Simulation summary

Calculations on TlIn7Te4Se16 [No. 82] with r2SCAN+rVV10 yield a modulus of rigidity of 18 GPa and an E-modulus of 43 GPa.
Calculations on CaFe2(PO4)2 [No. 14] with r2SCAN+U yield a modulus of rigidity of 46 GPa and an E-modulus of 118 GPa.
With r2SCAN+rVV10, we obtain for NbHTe2 [P63/mmc] a modulus of rigidity of 20 GPa and an E-modulus of 52 GPa.
With DFT (r2SCAN), we obtain for Sc2Mg2Hf [No. 194] a modulus of rigidity of 22 GPa and an E-modulus of 57 GPa.
With DFT (r2SCAN), we obtain for K4As2Se5 [No. 8] a modulus of rigidity of 5 GPa and an E-modulus of 12 GPa.
Calculations on Zr4CuO2 [P63/mmc] with DFT (r2SCAN) yield a modulus of rigidity of 67 GPa and an E-modulus of 177 GPa.
Calculations on Ti3CBi [No. 63] with r2SCAN+rVV10 yield a modulus of rigidity of 60 GPa and an E-modulus of 156 GPa.
Calculations on Nb2CuAl3 [No. 166] with DFT (r2SCAN) yield a modulus of rigidity of 126 GPa and an E-modulus of 301 GPa.